First-principles data

1. a Si dangling bond (backed by three N) with Al in place of the Si near the interface of SiO2 on Si3N4, 2.0 Å into the amorphous Si3N4 from interface 1: r²SCAN (remark: one site in one model; the same calculation in HSE06 missed its lab check) thermodynamic charge-state transition energy (0/-1) measured from the valence band top of amorphous Si3N4 2.47 eV